DFT results

Formula  Symmetry  System  Theory  Cubic-to-harmonic force ratio in percent at classical thermal displacements  % of heat-carrying phonon scattering from 4ph processes  100 × κC/(κP + κC)
ordered Mg0.2Cd0.8O  I-4  for T = 300 K  DFT (r2SCAN)  23  13  2
Mg2Ta2O7  P-1  for T = 300 K  DFT (r2SCAN)  14  8  12
CoMn2SiO4  Cm  at 300 K  r2SCAN+U  17  13  8
Cu2MgCr4S8  R-3m  for T = 600 K  DFT (r2SCAN)  23  26  31
La3YO6  R-3  for T = 600 K  DFT (r2SCAN)  20  6  15
Sc2S3  C2/m  at 300 K  DFT (r2SCAN)  17  4  4
Sc2Se3  Fddd  for T = 300 K  DFT (r2SCAN)  18  4  6
Nd2O3  Ia-3  at 300 K  DFT (r2SCAN)  15  3  7
ordered Mg0.5Zn0.5TiO3  R3  for T = 600 K  DFT (r2SCAN)  21  17  27
Ca2MgBiN  P4/mmm  for T = 600 K  DFT (r2SCAN)  22  22  10
Y2HfO5  Pnma  at 600 K  DFT (r2SCAN)  20  6  22
Ag2TeO5  Cc  for T = 300 K  DFT (r2SCAN)  16  28  22
ZnCoPdO4  Imma  for T = 300 K  r2SCAN+U  16  5  1
Ca2MgFe(CO3)4  P-1  for T = 600 K  r2SCAN+U  18  29  35
Ba3UVS6  R-3c  for T = 600 K  r2SCAN+rVV10  26  8  21
FeSbSe  P21/c  for T = 300 K  DFT (r2SCAN)  13  2  1